DFT results

ordered Hf₀.₅Zr₀.₅O₂ (P4̄m2), O vacancy (VO)
functional: the study of a defect (r²SCAN, against HSE06's band edges)
E_f(V_O) at EF = E_VBM + Eg/2 in the O-poor limit: -2.28 eV

MgSc₂O₄ (Fd3̄m), O vacancy (VO)
functional: the study of a defect (r²SCAN, against HSE06's band edges)
E_f(V_O) at EF = E_VBM + Eg/2 in the O-poor limit: -0.43 eV

LiInO₂ (Pmm2), O vacancy (VO)
functional: the study of a defect (r²SCAN, against HSE06's band edges, with one trapped carrier's self-interaction removed)
E_f(V_O) at EF = E_VBM + Eg/2 in the O-poor limit: -1.01 eV

ScAlO₃ (P6₃cm), O vacancy (VO)
functional: the study of a defect (r²SCAN, against HSE06's band edges)
E_f(V_O) at EF = E_VBM + Eg/2 in the O-poor limit: 0.14 eV

La₃Al₅O₁₂ (Ia3̄d), O vacancy (VO)
functional: the study of a defect (r²SCAN, against HSE06's band edges)
E_f(V_O) at EF = E_VBM + Eg/2 in the O-poor limit: -0.51 eV

fergusonite YNbO4 (C2/c), O vacancy
functional: the study of a defect (r²SCAN, against HSE06's band edges)
E_f(V_O) at EF = E_VBM + Eg/2 in the O-poor limit: -0.23 eV

La₅Y₃O₁₂ (P1), O vacancy (VO)
functional: the study of a defect (r²SCAN, against HSE06's band edges)
E_f(V_O) at EF = E_VBM + Eg/2 in the O-poor limit: -1.16 eV

Mg2TiO4 (P4122), O vacancy
functional: the study of a defect (r²SCAN, against HSE06's band edges)
E_f(V_O) at EF = E_VBM + Eg/2 in the O-poor limit: -0.49 eV